Calculated properties

Calculations on a neutral native Zr interstitial (Zr_i) in sodium hexafluorozirconate (Na2ZrF6) (P-31m, no. 162) (27-atom simulation cell, with respect to the elemental phases) with DFT (r2SCAN) yield an energy of formation of 3.7 eV.
Calculations on a neutral Cd vacancy (VCd) (next to 4 S) in Cd3S2Te (P3m1, no. 156) (24-atom simulation cell, with respect to the elemental phases) with r²SCAN+rVV10 (remark: doubtful) yield an energy of formation of 3.5 eV.